{"formula": "InAlTeS2", "sg": "Cm, #8", "xc": "r2SCAN+D3(BJ)", "cell volume per atom [Å³/atom]": 25.4}
{"formula": "Ca5Sc3", "sg": "Cmmm", "xc": "GGA-PBEsol", "cell volume per atom [Å³/atom]": 32.2}